{"formula": "amorphous Ga-Zn-O with Ga:Zn = 2:1", "case": "O atom (neighbours Ga at 1.87 Å (which has 4 O), Ga at 1.88 Å (5 O), Zn at 1.96 Å (3 O)), non-defective cell, melt-quench realization 4", "xc": "LAK ΔSCF on r2SCAN geometries", "remark": "not checked against measurements; a learned potential made the glass", "O 1s core-level binding energy shift relative to the O average in the defect-free film [eV]": 0.25}
{"formula": "bare hexagonal La2O3(0001) surface", "case": "O atom (bonded to C, and to La of the surface; accepting an H bond from O) of intact adsorbed acetylacetone (enol), surface concentration Γ = 0.83 nm⁻²", "xc": "PBEsol ΔSCF on r2SCAN+rVV10 geometries", "remark": "not checked against measurements; at best metastable, as a reacted form is lower; a little less sure, as it converged slowly", "O 1s binding energy shift relative to O bonded to C in gas-phase acetylacetone [eV]": -1.83}
{"formula": "monoclinic HfO2", "sg": "P21/c", "case": "Mg on Hf's site next to Ti on Hf's site, charge -2, atom: O with 1 Ti at 1.80 Å, 1 Mg at 2.09 Å and 1 Hf at 2.14 Å, 1.8 Å from the defect", "xc": "PBEsol ΔSCF on r2SCAN geometries", "remark": "such values missed their lab check", "O 1s BE shift referenced to the same crystallographic site in the pristine host [eV]": -0.51, "O 1s BE shift referenced to the mean over O sites in the pristine host [eV]": -0.75}
{"formula": "non-crystalline HfO2 layer over a non-crystalline In3GaZn2O8 underlayer", "case": "O atom (bonded to 1 H at 1.00 Å, 1 Ga at 2.02 Å and 2 In at 2.18 to 2.44 Å; bonded to the added H; 3.0 Å into the amorphous In3GaZn2O8 from the interface) at an O vacancy with added 2 H (charge +4; 2.1 Å into the amorphous In3GaZn2O8 from the interface) in a stack", "xc": "HSE06 ΔSCF", "remark": "atoms' shifts narrowly missed their lab check; one small model of the interface; includes a wider rearrangement of the stack; the passivant doesn't stay bonded at the defect", "O 1s BE shift vs. the same atom without the defect [eV]": 2.72}
{"formula": "bare (0001)-oriented β-Si3N4 surface", "case": "O atom (bonded to C, and to Si of the surface; one of 2 alike) of intact adsorbed Mo(CO)6, surface concentration Γ = 0.67 nm⁻²", "xc": "HSE06 ΔSCF on r2SCAN+rVV10 geometries", "remark": "not checked against measurements; the surface is metastable, as it has a lower form; at best metastable, as a reacted form is lower", "shift in O 1s binding energy from O bonded to C in gaseous hexacarbonylmolybdenum [eV]": -1.77}
{"formula": "In2O3 in the amorphous state", "case": "O atom (neighbours In at 2.13 Å (which has 6 O), In at 2.17 Å (6 O), In at 2.21 Å (5 O), In at 2.31 Å (6 O); 2.37 Å from the defect) at an O vacancy holding one H (charge +1; as H on metal; the missing O was bonded to 4 In; nearest metals In at 2.0 Å, In at 2.4 Å, In at 2.5 Å, In at 2.6 Å and In at 3.4 Å)", "xc": "HSE06 ΔSCF on r2SCAN geometries", "remark": "not checked against measurements; a learned potential made the glass; without the cell's charged background, about 0.2 eV higher per unit of positive charge", "O 1s core-level binding energy shift relative to the O average in the defect-free film [eV]": 0.08}
{"formula": "Pt(111) (clean surface)", "case": "O atom (in C5MoO5; bonded to C; O-C 1.13 Å) of reacted Mo(CO)6 (split into C5MoO5 (on Pt) and CO (on Pt)), surface concentration Γ = 0.94 nm⁻²", "xc": "r2SCAN ΔSCF on r2SCAN+rVV10 geometries", "remark": "not checked against measurements; other products may be lower; a charge-transfer final state, so the main line may lie higher", "O 1s XPS chemical shift (work function of the adsorbate-free surface added) from O bound to C in gas-phase molybdenum hexacarbonyl [eV]": -1.37, "final-state (screening) part of the O 1s shift (relative to O bonded to C in gaseous hexacarbonylmolybdenum, after adding the adsorbate-free surface's work function) [eV]": -2.33}
{"formula": "HfO2 (monoclinic, (001) orientation) on SiO2 (amorphous)", "case": "O atom (bonded to 2 Si at 1.61 Å with an angle of 158°; 2.6 Å from the defect's centre; 2.7 Å into the amorphous SiO2 from the interface) at interstitial H (charge -1; 3.1 Å into the amorphous SiO2 from the interface) in a stack", "xc": "PBEsol ΔSCF on HSE06 geometries", "remark": "atoms' shifts narrowly missed their lab check; one small model of the interface", "O 1s BE shift vs. the same atom without the defect [eV]": -0.23, "initial-state contribution to the O 1s core-level shift relative to the same atom without the defect [eV]": -0.21, "final-state component of the O 1s CLS vs. the same atom in the defect-free cell [eV]": -0.02}